DFT results

Se-for-anion substituted Pca21 ZrO2, 1.56% of the anion sites, stress-free, Zr32O63Se cell, uniform polarization reversal through the tetragonal structure by r²SCAN+rVV10 (remark: the tetragonal structure is distorted) → mean travel of the anions relative to the cations 0.613 Å, effective charge of an anion over its travel -1.96 e
cadmium-doped wurtzite ZnO (25% of cation sites), (0001) film at +1% biaxial strain, one quasi-random Zn36Cd12O48 cell, uniform polarization reversal through the layered hexagonal structure by r²SCAN+rVV10 → mean travel of the anions relative to the cations 1.164 Å, effective charge of an anion over its travel -2.03 e
beryllium-doped wurtzite ZnO (25% of cation sites), (0001) film at 0% biaxial strain, one quasi-random Zn36Be12O48 cell, uniform polarization reversal through the layered hexagonal structure by r²SCAN+rVV10 → mean travel of the anions relative to the cations 1.193 Å, effective charge of an anion over its travel -1.99 e
polar Pca2₁ phase of HfO2 with 12.5 cat.% Ti, (111) film at +2% biaxial strain, one quasi-random Hf28Ti4O64 cell, uniform polarization reversal with oxygen crossing the cation planes, through Pbcm by r²SCAN+rVV10 → mean travel of the anions relative to the cations 0.803 Å, effective charge of an anion over its travel -2.05 e
polar o-HfO2 with 12.5% of the cations replaced by Cr and 3.12% of the O sites left vacant as compensation, stress-free, one quasi-random Hf28Cr4O62 cell, uniform polarization reversal with the polar and spacer layers swapping roles by r²SCAN+rVV10 → mean travel of the anions relative to the cations 0.488 Å, effective charge of an anion over its travel -1.92 e
polar orthorhombic (Pca21) HfO2 with Ho on 6.25% of the cation sites and compensating vacancies on 1.56% of the O sites, stress-free, one quasi-random Hf30Ho2O63 cell, uniform polarization reversal with oxygen crossing the cation planes, through Pbcm by r²SCAN+rVV10 → mean travel of the anions relative to the cations 0.703 Å, effective charge of an anion over its travel -2.03 e
o-ZrO2 (Pca2_1) anion-codoped with N (3.12% of the anion sites) and H (3.12% of the anion sites), stress-free, Zr32O60N2H2 cell, uniform polarization reversal through the tetragonal structure by r²SCAN+rVV10 → mean travel of the anions relative to the cations 0.559 Å, effective charge of an anion over its travel -1.91 e
ZrO2 in the polar orthorhombic phase (space group Pca2_1, No. 29) with uncompensated V_O on 1.56% of O sites, (111) film at +2% biaxial strain, Zr32O63 cell, uniform polarization reversal with oxygen crossing the cation planes, through Pbcm by r²SCAN+rVV10 → mean travel of the anions relative to the cations 0.754 Å, effective charge of an anion over its travel -2.03 e
polar o-HfO2 with 12.5% of the cations replaced by Gd and 3.12% of the O sites left vacant as compensation, (001) film at -2% biaxial strain, one quasi-random Hf28Gd4O62 cell, uniform polarization reversal through the tetragonal structure by r²SCAN+rVV10 → mean travel of the anions relative to the cations 0.422 Å, effective charge of an anion over its travel -2.06 e
o-Hf0.5Zr0.5O2 (Pca2₁, polar), (011) film at 0% biaxial strain, one quasi-random Hf16Zr16O64 cell, uniform polarization reversal with oxygen crossing the cation planes, through Pbcm by r²SCAN+rVV10 → mean travel of the anions relative to the cations 0.692 Å, effective charge of an anion over its travel -2.03 e